DFT results

Calculations on monoclinic HfIr (P2₁/m) with r2SCAN meta-GGA yield an E_f of -1.00 eV per atom. In experiments on HfIr (phase not stated), the formation enthalpy is -196.1 kJ/mol (crystal structure not reported).
With r2SCAN+U+rVV10, we obtain for orthorhombic MoBr₂Cl (Pmmn) a highest magnetic moment on any atom of 2.12 Bohr magnetons, a saturation magnetisation μ_0M_s of 0.00 T and an energy of the lowest non-ferromagnetic order relative to the ferromagnetic state of -133 meV per magnetic atom.
With r2SCAN+U, we obtain for trigonal BaZn₂V₂O₈ (P3̄) a theoretical density of 3.80 g/cm3 and an energy relative to the most stable decomposition products of 1 meV per atom.
Calculations on a (100) slab of orthorhombic Y₅Sn₄ (Pnma) with r2SCAN meta-GGA yield an E_vac − EF of 3.52 eV.
With r2SCAN meta-GGA, we obtain for alpha-BaZr(PO₄)₂ an E_f of -3.08 eV per atom.
Calculations on the (103) surface of La3SbSe2 (Immm) with r2SCAN meta-GGA yield a surface energy γ of 0.55 J/m².
Calculations on rhombohedral Bi₂GeTe₄ (R3̄m) (elements: Bi and Te) with r2SCAN meta-GGA yield a lowest E_f(Bi_Te + Te_Bi) of 1.36 eV.
Calculations on rhombohedral magnesium zirconate (R3c) with r2SCAN's harmonic phonons yield a band-gap ZPR (fixed lattice, r2SCAN phonons) of -752 meV and a vibrational correction to Eg at 300 K and fixed lattice constants from r2SCAN lattice dynamics of -872 meV.
With HSE06 hybrid DFT, we obtain for HfSnO4 (Cmmm) (carriers: electrons) a smallest principal electron effective mass (HSE06) of 0.34 m₀, a largest principal electron effective mass (HSE06) of 0.43 m₀, an assured electron density-of-states effective mass (HSE06) of 0.36 m₀, a HSE06 Fermi surface complexity factor for electrons of 1, an assured n-type complexity factor calculated with the HSE06 hybrid functional of 1 and a minimum vertical separation between the two lowest conduction bands near the CBM (HSE06) of 2.09 eV.
With RPBE against the same mixture relaxed again, we obtain for tetragonal ZrMoN (P4/nmm) (compare: mixture) a RPBE energy relative to the mixture of competing phases of 22 meV per atom.
Calculations on Ag4SiO4 (P42/n) with r2SCAN meta-GGA yield a theoretical density of 6.65 g/cm3, an energy relative to the most stable decomposition products of -9 meV per atom and an atomization energy per atom of 4.17 eV per atom.
Calculations on a (0001) slab of hexagonal CsNdO₂ (P6₃/mmc) with r2SCAN meta-GGA yield a surface energy γ of 0.37 J/m².